First-principles data

RPBE predicts that zirconium at the coincidence interface joining Ru(0001) to bcc Ta(110) (areal solute density 1/0.76 nm⁻², commensurate 6:5 surface cells, θ = 19.5°, ε(Ta) = 0.2%, -1.8%) (remark: the same calculation in r2SCAN missed its lab check; an idealized interface, with no sites tried inside the Ta; the conductor would break within itself first) has a Rice-Wang change in the work of separation per solute atom (negative if embrittling) (solute on the Ru fracture surface) of -0.95 eV.
DD-PBE0 on HSE06 geometries predicts that a Ti-for-In substitution adjacent to a Mg-for-In substitution in cubic In2O3 (charge +1, spin 1/2, on the In site with 6 O at a mean 2.18 Å and the In site with 6 O at a mean 2.19 Å, about C1 symmetry, nucleus: O with 1 Ti at 1.93 Å, 1 In at 2.36 Å and 1 Mg at 2.48 Å, with the most spin) (remark: a lower, rearranged state exists) has an isotropic ¹⁷O hyperfine coupling a of -55.0 MHz, an axial ¹⁷O hyperfine coupling b (A∥ = a + 2b) of -99.6 MHz, a quadrupole coupling eQVzz/h of ¹⁷O of -10.2 MHz and a net spin on the atom (in its Voronoi cell) of 0.648 electrons.